## La6N5F (space group C2/m)
r2SCAN meta-GGA results
V_zz(F): 0.16 ×10²¹ V/m²
electric field gradient asymmetry η at the fluorine nucleus: 0.30

## Ca3Co2Ge4 (space group C2/m)
r2SCAN meta-GGA results
V_zz(Co): 4.07 ×10²¹ V/m²
electric field gradient asymmetry η at the cobalt nucleus: 0.81
magnitude of e²qQ/h at the Co site: 41.3 MHz
position of the highest-frequency peak in the cobalt NQR spectrum: 8.24 MHz

## Cr2UTcO8 (space group Cmmm)
r²SCAN+U results
V_zz(Cr): 2.18 ×10²¹ V/m²
electric field gradient asymmetry η at the chromium nucleus: 0.79
magnitude of e²qQ/h at the Cr site: 7.92 MHz
position of the highest-frequency peak in the chromium NQR spectrum: 4.36 MHz
V_zz(Tc): -11.4 ×10²¹ V/m²
electric field gradient asymmetry η at the technetium nucleus: 0.58

## BaIn2Sn2 (space group I4/mmm)
r2SCAN meta-GGA results
V_zz(Ba): -0.93 ×10²¹ V/m²
electric field gradient asymmetry η at the barium nucleus: 0.00
magnitude of e²qQ/h at the Ba site: 5.31 MHz
position of the highest-frequency peak in the barium NQR spectrum: 2.66 MHz
V_zz(In): -6.42 ×10²¹ V/m²
electric field gradient asymmetry η at the indium nucleus: 0.00

## La2MnPt3Sb4 (space group P-4m2)
r2SCAN meta-GGA results
V_zz(La): 2.75 ×10²¹ V/m²
electric field gradient asymmetry η at the lanthanum nucleus: 0.11
magnitude of e²qQ/h at the La site: 13.7 MHz
position of the highest-frequency peak in the lanthanum NQR spectrum: 2.93 MHz
V_zz(Mn): -2.08 ×10²¹ V/m²
electric field gradient asymmetry η at the manganese nucleus: 0.00

## Rb3ClF2 (space group Immm)
r²SCAN+rVV10 results
V_zz(Cl): 1.05 ×10²¹ V/m²
electric field gradient asymmetry η at the chlorine nucleus: 0.02
magnitude of e²qQ/h at the Cl site: 2.07 MHz
position of the highest-frequency peak in the chlorine NQR spectrum: 1.03 MHz
V_zz(F): 0.43 ×10²¹ V/m²
electric field gradient asymmetry η at the fluorine nucleus: 0.70

## PaNbO5 (space group P222_1)
r2SCAN meta-GGA results
V_zz(Pa): -11.9 ×10²¹ V/m²
electric field gradient asymmetry η at the protactinium nucleus: 0.47
V_zz(Nb): -5.56 ×10²¹ V/m²
electric field gradient asymmetry η at the niobium nucleus: 0.22
magnitude of e²qQ/h at the Nb site: 43.0 MHz
position of the highest-frequency peak in the niobium NQR spectrum: 7.14 MHz

## PtCu5Ga2 (space group Pbam)
r2SCAN meta-GGA results
V_zz(Ga): 3.30 ×10²¹ V/m²
electric field gradient asymmetry η at the gallium nucleus: 0.44
magnitude of e²qQ/h at the Ga site: 13.6 MHz
position of the highest-frequency peak in the gallium NQR spectrum: 7.03 MHz

## La4Rh2Pd (space group I-42d)
r2SCAN meta-GGA results
V_zz(La): -5.94 ×10²¹ V/m²
electric field gradient asymmetry η at the lanthanum nucleus: 0.47
magnitude of e²qQ/h at the La site: 29.6 MHz
position of the highest-frequency peak in the lanthanum NQR spectrum: 6.20 MHz
V_zz(Rh): -15.2 ×10²¹ V/m²
electric field gradient asymmetry η at the rhodium nucleus: 0.31

## Rb3Ce3ZrSe8 (space group R-3m)
r²SCAN+rVV10 results
V_zz(Rb): -4.81 ×10²¹ V/m²
electric field gradient asymmetry η at the rubidium nucleus: 0.14
magnitude of e²qQ/h at the Rb site: 15.5 MHz
position of the highest-frequency peak in the rubidium NQR spectrum: 7.79 MHz
V_zz(Zr): 0.52 ×10²¹ V/m²
electric field gradient asymmetry η at the zirconium nucleus: 0.00

## La2Mn2Se5 (space group Ima2)
r²SCAN+rVV10 results
V_zz(La): -5.62 ×10²¹ V/m²
electric field gradient asymmetry η at the lanthanum nucleus: 0.71
magnitude of e²qQ/h at the La site: 28.0 MHz
position of the highest-frequency peak in the lanthanum NQR spectrum: 5.68 MHz

## K2Mg3Cl8 (space group C2/m)
r²SCAN+rVV10 results
V_zz(K): -1.91 ×10²¹ V/m²
electric field gradient asymmetry η at the potassium nucleus: 0.21
magnitude of e²qQ/h at the K site: 2.79 MHz
position of the highest-frequency peak in the potassium NQR spectrum: 1.40 MHz

## ScPd4Sn (space group C2/m)
r2SCAN meta-GGA results
V_zz(Sc): 1.23 ×10²¹ V/m²
electric field gradient asymmetry η at the scandium nucleus: 0.52
magnitude of e²qQ/h at the Sc site: 6.54 MHz
position of the highest-frequency peak in the scandium NQR spectrum: 1.36 MHz
V_zz(Sn): -7.17 ×10²¹ V/m²
electric field gradient asymmetry η at the tin nucleus: 0.37

## Tl3Ba2PaS6 (space group C2/m)
r²SCAN+rVV10 results
V_zz(Ba): 7.07 ×10²¹ V/m²
electric field gradient asymmetry η at the barium nucleus: 0.36
magnitude of e²qQ/h at the Ba site: 40.3 MHz
position of the highest-frequency peak in the barium NQR spectrum: 20.6 MHz
V_zz(Pa): 8.04 ×10²¹ V/m²
electric field gradient asymmetry η at the protactinium nucleus: 0.01

## HfV2Mo (space group Immm)
r2SCAN meta-GGA results
V_zz(Hf): -11.8 ×10²¹ V/m²
electric field gradient asymmetry η at the hafnium nucleus: 0.11
magnitude of e²qQ/h at the Hf site: 963 MHz
position of the highest-frequency peak in the hafnium NQR spectrum: 206 MHz
V_zz(V): 0.59 ×10²¹ V/m²
electric field gradient asymmetry η at the vanadium nucleus: 0.88

## Er5Sb3 (space group P63/mcm)
r²SCAN+rVV10 results
V_zz(Sb): 6.52 ×10²¹ V/m²
electric field gradient asymmetry η at the antimony nucleus: 0.17
magnitude of e²qQ/h at the Sb site: 85.7 MHz
position of the highest-frequency peak in the antimony NQR spectrum: 25.5 MHz